Formula	Space group	System	Method	Result
Ga3NiSc	No. 62	-	r²SCAN	density ρ 6.55 g/cm3; energy above the convex hull of competing phases 33 meV/atom; cohesive energy 3.99 eV per atom; total density of states (TDOS) at E_F 0.39 per eV per atom
Al3CuSb2Se2	No. 115	temperature: 300, grain: 20, mass of: Sb, mass: 74.9	Boltzmann equation in the hybrid HSE06, with Sb's mass set to 74.9	direction-averaged κ_L (20 nm grains, 300 K, HSE06 phonon BTE, one element's mass modified) 1.87 W m-1 K-1
Y2Ge5	No. 59	-	r²SCAN	rms Fermi velocity 7.61 10⁵ m/s; a-axis plasma frequency 6.05 eV; plasma frequency along the b axis 5.70 eV; plasma energy along the c direction 1.59 eV
Sn2TiO4	No. 135	-	r2SCAN+U	E_form -2.24 eV per atom